Compound	Space group	System	Functional	Volume [Å³ per atom]
NbVO5	Pmn21	-1% uniaxial strain along [010]	DFT-PBE	13.4